{"compound": "interface of Ge with SiGe (3.125% Ge), (110) orientation, at the in-plane lattice constant of Ge", "method": "HSE06+SOC", "conduction band offset of Si0.96875Ge0.03125 with respect to Ge [eV]": -0.439, "valence band offset of Ge with respect to Si0.96875Ge0.03125 [eV]": 0.531, "calculated band gap Eg of Ge [eV]": 0.716, "calculated band gap Eg of Si0.96875Ge0.03125 [eV]": 0.809}
{"compound": "interface of PbZrO3 with LaSc0.25Y0.75O3, (001) orientation, at the in-plane lattice constant of BaSnO3", "method": "a dielectric-dependent hybrid+SOC", "remark": "this method failed a lab check: barrier for electrons", "conduction band offset of LaSc0.25Y0.75O3 with respect to PbZrO3 [eV]": 2.39}